Formula  System  Functional  Remark  Result
hydroxyl-terminated beta-Ga2O3 (010) surface carrying 5.8 OH/nm² at terminal sites and 5.8 OH/nm² at bridging sites  N atom (in H3N2; bonded to 2 H and N; accepting an H bond from O, donating an H bond to O) of the adsorbed product of the step OH* + N2H4 → NHNH2* + H2O, coverage 0.73 per nm²  HSE06 ΔSCF on r2SCAN+rVV10 geometries  its lab check passed, but had no case like this; the product may have lower forms  core-level N 1s binding energy (from the vacuum level of the adsorbate-free surface, calibrated to one measured line) 404.77 eV
unfunctionalized (10-10) face of ZnO in the wurtzite structure  N atom (in C4H12NSi; bonded to 2 C and Si, and to Zn of the surface) of the adsorbed product of the step SiH2(NEt2)2 → SiH2(NEt2)* + NEt2*, coverage 0.75 per nm²  HSE06 ΔSCF on r2SCAN+rVV10 geometries  its lab check passed, but had no case like this; the product may have lower forms  core-level N 1s binding energy (from the vacuum level of the adsorbate-free surface, calibrated to one measured line) 404.72 eV
Ru(0001) surface with a monolayer of hydrogen adsorbed at fcc hollow sites  N atom (bonded to H, C and Si; one of 2 alike) of intact adsorbed SiH2(NHtBu)2, coverage 0.63 per nm²  r2SCAN ΔSCF on r2SCAN+rVV10 geometries  its lab check passed, but had no case like this; at best metastable, as a reacted form is lower  core-level N 1s binding energy (from the Fermi level, calibrated to one measured line) 397.80 eV
TiN(111)–orthorhombic Hf0.5Zr0.5O2–TiN(111) sandwich structure with its oxygen content raised by 5.6 atoms/nm²  N atom (bonded to 3 Ti at 2.07 to 2.24 Å and 2 Hf at 2.09 to 2.23 Å; 0.0 Å from the defect's centre; 1.5 Å outside the electrode's outer plane that the polarization points towards) at an O vacancy (1.5 Å outside the electrode's outer plane that the polarization points towards) in a stack  r2SCAN ΔSCF  atoms' shifts narrowly missed their lab check; one small model of the interface; the oxide has a head-to-head domain wall; includes a wider rearrangement of the stack; atoms move off their sites  core-level N 1s binding energy (from the Fermi level, calibrated to one measured line) 397.19 eV; core-level N 1s binding-energy shift (relative to the mean line inside the electrode without the defect) 0.22 eV